First-principles data

When CrHf₂Rh (P4/mmm, #123) is calculated with GGA-PBEsol (remark: without LO-TO splitting), the maximum zone-center phonon frequency (no LO-TO splitting) is 244 cm^-1. We ran r²SCAN on Ga2AlBN4 (P-42m) (-0.75% biaxial strain in the (001) plane) and found that its lowest zone-center optical phonon frequency (negative if imaginary) is 217.9 cm^-1, its κl,avg (300 K) is 85.95 W m⁻¹ K⁻¹, its in-plane (⊥ c) lattice thermal conductivity at 300 K is 92.12 W m⁻¹ K⁻¹, its c-axis κ_lat at 300 K is 73.62 W m⁻¹ K⁻¹ and its average κL at 300 K (isotopically pure) is 93.57 W m⁻¹ K⁻¹. When VPd2Au (Fmmm) is calculated with BLYP, the mean density of states in a window of roughly ±0.4 eV centred on EF is 0.802 states/eV per atom and the maximum local spin moment is 1.505 Bohr magnetons. When K₄O₆SSe (P3m1, #156) is calculated with DFT-LDA (remark: doubtful: it includes the strain energy of another functional's geometry), the mixing enthalpy with respect to P3̄m1 K₂SO₃ and P3̄m1 K₂SeO₃ is 1.426 meV atom⁻¹. We ran GGA-PBEsol on Cd₂HgSSe₂ (P1, #1) (remark: doubtful: the gap is so narrow that the bands may be crossed or inverted) and found that its calculated VBM–CBM gap is 0.11 eV. When V4Rh (I4/m) is calculated with SevenNet-l3i5 (machine-learned potential), the incompressibility is 175 GPa. When LuSbCl6 (C2) is calculated with r²SCAN (remark: doubtful: it includes the strain energy of another functional's geometry), the E_form is -1.77 eV/atom. When CdHg4SeTe4 (R3m) (+3% biaxial strain in the (11-20) plane) is calculated with SOGGA11, the average volume per atom is 39.1 Å³ per atom. When Al₂GaP₂Sb (I4̄m2, #119) (at p = 1 GPa) is calculated with DD-RSH-CAM, the calculated VBM–CBM gap is 1.58 eV. When HfNbTa (I4mm, #107) is calculated with HSE, the c13 is 108.7 GPa, the c33 is 226.8 GPa, the c44 is 45.92 GPa, the Hill-averaged Poisson ratio is 0.327, the longitudinal wave velocity of the polycrystalline aggregate is 4.101 km s⁻¹ and the vt (polycrystal) is 2.078 km s⁻¹. When MgO₃Si (R32, #155) (at p = 6 GPa) is calculated with HSE, the calculated VBM–CBM gap is 7.52 eV. Experimentally, MgO3Si (enstatite, Pbca) at ambient pressure has a band gap of 8.8 eV (300 K, normal-incidence specular reflectance). We ran rVV10 on GeS₅Sc₂Sn (R3m, #160) and found that its E_form is -1.31 eV/atom. We ran optPBE-vdW on ordered Sn₀.₅Ge₀.₅ (P6̄m2, #187) (uniaxial ε_[0001] = -3%, ε⊥ = 0) and found that its mean density of states in a window of roughly ±0.2 eV centred on EF is 0.061 states/eV per atom, its elastic strain energy is 9.621 meV atom⁻¹ and its uniaxial stress σ (positive in tension) is -3.382 GPa. When Li₃O₄Ta (C2/m, #12) (+1% (001) biaxial strain) is calculated with MACE-MPA-0 (machine-learned potential), the elastic strain energy is 1.215 meV atom⁻¹ and the average in-plane stress (tensile positive) is 1.956 GPa. When Cd₄MgS₂Se₃ (C2, #5) is calculated with GGA-PBEsol, the harmonic mean of the directional hole effective masses is 0.288 m_0, the Hill-averaged shear modulus GH is 16.14 GPa, the polycrystalline Young's modulus (Hill) is 44.07 GPa, the maximum zone-centre vibrational frequency of the computational cell is 333.7 cm^-1, the mixing enthalpy with respect to I4̄ MgCd₄S₅ and I4̄ MgCd₄Se₅ is 0.567 meV atom⁻¹ and the Hill-averaged Poisson ratio is 0.365. We ran HSE on BaLaPd2P2 (P-3m1) (at 1.5 GPa) and found that its average volume per atom is 22.2 Å³ per atom. When CoHf₂V₃ (R3̄m, #166) (-2% [112̄0] uniaxial strain) is calculated with GGA-PBEsol, the average volume per atom is 15.0 Å³ per atom. We ran r²SCAN on InSY₂ (R3̄m, #166) and found that its E_form is -1.45 eV/atom. We ran r2SCAN+D3(BJ) on InS (R3m, #160) (-1.2% (0001) biaxial strain) and found that its cell length a is 3.824 angstrom, its cell parameter along the c axis is 24.61 angstrom, its ρ_calc is 4.696 g/cm^3, its mean distance to the closest neighbouring atom is 2.510 angstrom, its minimum first-shell coordination distance d_min of S is 2.510 angstrom and its distance from sulfur to the furthest atom in its first coordination sphere is 2.510 angstrom. In the lab, unstrained InS (Pnnm) shows a density of 5.18 g/cm³. When Al₃V₂ (C2/m, #12) (-1% [001] uniaxial strain) is calculated with r²SCAN, the distance from vanadium to the furthest atom in its first coordination sphere is 2.707 angstrom and the mean transverse strain ε_trans is 0.294 %. When BaZnGeSi2 (I-4m2) is calculated with PET-MAD-S 1.6 (machine-learned potential), the average volume per atom is 21.0 Å³ per atom. When GaHf₂Sb₃ (P4̄m2, #115) is calculated with mBEEF, the E_form is -0.51 eV/atom. When Al₂BaSe₆Si (P1, #1) (+1.2% (010) biaxial strain) is calculated with GGA-PBEsol, the average volume per atom is 26.2 Å³ per atom. When Ni2Sn3 (P-3m1) is calculated with MACE-MPA-0 (machine-learned potential), the Hill-averaged shear modulus GH is 9.70 GPa, the polycrystalline Young's modulus (Hill) is 27.98 GPa, the c11 is 118.0 GPa, the c12 is 76.79 GPa, the c13 is 73.90 GPa and the c33 is 77.87 GPa.